{"compound": "TiN(111) surface with 1 ML of F at the lattice positions of the next N layer", "system": "reaction F* + BuSH → SBu* + HF (BuSH = butanethiol), in-plane cell area 0.93 nm²", "method": "r²SCAN+rVV10", "length of the new S-Ti bond in the product [Å]": 2.38}